Calculations on a neutral S vacancy (V_S) in demicheleite-(Cl) (bismuth thiochloride) (24-atom simulation cell) with PBE+D3(BJ) yield an average outward relaxation of the first-neighbor shell around the defect of -0.211 angstrom and a maximum host-atom displacement of 0.494 angstrom.
Calculations on a slab cut parallel to the (10-10) plane of intermetallic CrFe2 (~10 Å thick ({211} of the parent cubic lattice)) with WC yield a DOS near EF (about ±0.2 eV) of 1.044 states/eV per atom, a degree of spin polarisation around EF of 5.98 % and a maximum atom-resolved spin moment of 2.322 Bohr magnetons.